DFT results

revM06 predicts that kesterite-type Cu2ZnGeTe4 (remark: doubtful) has a calculated smallest direct gap of 2.454 eV.
SCAN gives trigonal Sc2In3Ga3N8 [P3m1] a calculated smallest direct gap of 0.857 eV.
HISS predicts that rhombohedral CdZn4S4Se [R3m] has a calculated smallest direct gap of 2.227 eV.
HSE06 predicts that tetragonal SiS2 (+1% [100] uniaxial strain) has a calculated smallest direct gap of 4.385 eV.
HSE06 predicts that monoclinic K2AcLaSe4 [P2/m] (using the K2AcLaS4 cell parameters) has a calculated smallest direct gap of 2.973 eV.
HSE03 predicts that Cu2CaGeTe4 [I-42m] (-2.4% biaxial strain in the (100) plane) has a calculated smallest direct gap of 1.520 eV, a ΔE vs. the undeformed cell of 4.007 meV per atom and a mean in-plane stress σ_∥ (positive = tensile) of -0.874 GPa.
DD-RSH-CAM+SOC predicts that trigonal HfTiSn2C4 [P3m1] (-3% biaxial strain in (11-20), no Poisson relaxation) has a calculated smallest direct gap of 2.051 eV.
HSE06 gives tetragonal BaTiN2 [P4/nmm] (using the BaHfN2 cell parameters) a calculated smallest direct gap of 2.086 eV.
LDA predicts that monoclinic CsInCl2 [C2/c] (using the CsInBr2 cell parameters) (remark: doubtful: it relaxed to a cell whose proportions differ from the given one's by over 8%) has a calculated smallest direct gap of 2.345 eV.
HSE06 gives monoclinic Hg2Zn2Se3Te [Pm] (using the Cd2Zn2Se3Te cell parameters) a calculated smallest direct gap of 0.779 eV.
HSE06 predicts that tetragonal NaTlTe2 [P-4m2] (using the NaInTe2 cell parameters) has a calculated smallest direct gap of 0.761 eV.
HSE06 gives monoclinic HgCN2 [P2_1/c] (under uniaxial strain of +2.4% in the [001] direction, other dimensions fixed) a calculated smallest direct gap of 3.478 eV.
HSE06 predicts that cubic Cs2TlGaCl6 [Fm-3m] has a calculated smallest direct gap of 4.100 eV.
HSE06 predicts that trigonal MgMoTeO6 [P312] (using the MgMnTeO6 cell parameters) has a calculated smallest direct gap of 1.441 eV.
HISS gives orthorhombic MgHg4STe4 [Imm2] (-3% [001] uniaxial strain) a calculated smallest direct gap of 0.695 eV, a ΔE vs. the undeformed cell of 2.392 meV per atom and a σ (uniaxial, tension positive) of -0.760 GPa.
DD-r²SCANH gives In2S3 [R-3c] a calculated smallest direct gap of 2.019 eV. As measured, In2S3 (β, tetragonal, spinel type, I41/amd) has a smallest direct gap of 2.03 eV.
HSE06 gives rhombohedral NaFeO3 [R-3c] (remark: not the ground state) a calculated smallest direct gap of 0.567 eV, a G_Hill of 77.71 GPa, a VRH-averaged elastic modulus E of 201.0 GPa, a largest on-site spin moment of 2.699 μ_B, a Voigt-Reuss-Hill Poisson ratio ν_VRH of 0.293 and a polycrystalline longitudinal sound velocity of 7.723 km/s.
DD-r²SCANH gives rhombohedral Sr3Zn3BiAs2H3 [R3] a calculated smallest direct gap of 1.916 eV.
r²SCAN+D3(BJ) gives triclinic GaBr2I [P-1] (pressure: 8 GPa) a calculated smallest direct gap of 2.790 eV.
HSEsol gives monoclinic SnCl3 [C2/m] a calculated smallest direct gap of 3.741 eV.
DD-r²SCANH gives tetragonal Cs2SrH4 [I4/mmm] a calculated smallest direct gap of 5.415 eV.
HSE06 predicts that monoclinic Ba2AgAuO4 [C2/m] (+1.12% [100]/[001] shear strain) has a calculated smallest direct gap of 2.303 eV, a ΔE vs. the undeformed cell of 0.232 meV per atom and a tangential stress of 0.365 GPa.
LDA gives tetragonal Rb2Na2SeTe [P4mm] (using the K2Na2SeTe cell parameters) a calculated smallest direct gap of 2.092 eV.
HSE06 gives tetragonal Ga2S2Te [I4_1md] a calculated smallest direct gap of 3.165 eV.